First-principles data

RPBE//rev-vdW-DF2 predicts that the elementary step N2H4* + F* → NH2NH* + HF* on Pt(111) (remark: a lower minimum lies just before the saddle; the top lies below the separated reactants or products) has an E_a relative to separately adsorbed reactants of -0.28 eV.